With scalar-relativistic MP2, we obtain for a single gas-phase pair of neutral N and Xe atoms (lowest electronic state found, head-on collision, by centre-of-mass energy) (remark: not checked against measurements) a classical turning point at 1000 eV of 0.4604 Å and a classical turning point at 3000 eV of 0.294 Å. Calculations on a homonuclear pair of neutral bromine atoms in isolation (lowest electronic state found, head-on collision, by centre-of-mass energy) with scalar-relativistic ωB97M-V (remark: not checked against measurements) yield a classical turning point at 1000 eV of 0.616 Å and a classical turning point at 3000 eV of 0.431 Å. Calculations on a single gas-phase pair of neutral Rb and Mo atoms (lowest electronic state found, head-on collision, by centre-of-mass energy) with scalar-relativistic CCSD(T) (remark: not checked against measurements; less sure, as one determinant describes the pair poorly) yield a classical turning point at 1 eV of 2.369 Å and a classical turning point at 3 eV of 2.095 Å. Calculations on a single gas-phase pair of neutral Si and Cl atoms (lowest electronic state found, head-on collision, by centre-of-mass energy) with scalar-relativistic MP2 (remark: not checked against measurements) yield a classical turning point at 1 eV of 1.541 Å, a classical turning point at 3 eV of 1.487 Å, a classical turning point at 10 eV of 1.361 Å, a classical turning point at 30 eV of 1.179 Å, a classical turning point at 100 eV of 0.904 Å and a classical turning point at 300 eV of 0.636 Å.